Computed values

When rhombohedral AmRbO2F2 in R-3m, No. 166 is calculated with GGA-PBEsol, the ΔEf is -2.77 eV per atom.

When monoclinic Al5Ga2N7 in C2/m, No. 12 is calculated with GGA-PBEsol, the ΔEf is -1.00 eV per atom.